According to optB88-vdW, LiAg<sub>2</sub> (space group P-3m1, No. 164) has a volume per atom of 16.7 Å3/atom.